{"compound": "Si0.34375Ge0.65625/Si on Si(110)", "method": "HSE06 + spin-orbit coupling", "conduction-band edge of Si above that of Si0.34375Ge0.65625 [eV]": -0.130, "valence-band edge of Si0.34375Ge0.65625 above that of Si [eV]": 0.712, "calculated band gap Eg of Si0.34375Ge0.65625 [eV]": 0.541, "calculated band gap Eg of Si [eV]": 1.123}
{"compound": "Al2O3 covered by crystalline V3NbC4", "method": "DFT (r2SCAN)", "remark": "a learned potential made the glass", "separated-electrode WF [eV]": 4.080, "unrelaxed Wad [J m-2]": 0.995}
{"compound": "Te-for-Ge/Si substitution at the PtSi(110)/Si0.5Ge0.5(111) heterointerface", "system": "1.25×10¹⁴ per cm²", "method": "DFT (r2SCAN)", "remark": "a nearly equal site gives another shift; a lone dopant may differ; an idealized interface; this method failed its lab check", "relative energy (Si site in the 2nd atomic layer of PtSi vs. main interface site) [eV]": 0.01, "E(Si site, bulk PtSi) − E(main interface site) [eV]": 2.45}
{"compound": "Mg3BN3(10-10) [P6_3/mmc] covered by ZrO2(110) [Fm-3m]", "method": "r2SCAN+rVV10 with HSE06 band edges", "valence-band edge of ZrO2 above that of Mg3BN3 [eV]": -1.85, "conduction-band edge of ZrO2 above that of Mg3BN3 [eV]": 0.56}